Simulation summary

Within HSE06-D3(BJ)//r2SCAN+rVV10, the etch step (*O)SiF3 + *Si-F → *O-*Si + SiF4(g), where the two that stay were already bonded before the step (SiF4 leaving, with a neighbour's F; once the site has reacted with 1 HF) on amorphous SiO2 with a surface F coverage of 4.1 nm⁻² (at the Si that starts bonded to F at 1.56, F at 1.57, F at 1.57 and O at 1.61 Å, whose 1.61 Å bond breaks, 1.45 nm² cell) (remark: r2SCAN+rVV10 missed its lab check on barriers; one patch of a glass that a learned potential made; one site of one small amorphous model; the products lie above the transition state; the saddle covers only part of the step; the saddle may be that of another motion; the surface is metastable, as it has a lower form) is found to have an activation barrier of 2.90 eV and an overall barrier (largest rise from any state to a later one, desorption included) of 3.32 eV.